Computed values

[GAM] NbCo4Pt (space group F-43m, cubic), +1.5% biaxial strain in the (001) plane: total magnetic moment per atom = 1.07 μ_B/atom
[PET-MAD-S 1.6+D3(BJ) (machine-learned potential)] KrF3 (space group P2_1/c, monoclinic), at 0.5 GPa: frequency of the lowest Γ-point optical mode (negative values denote imaginary frequencies) = 37.47 cm⁻¹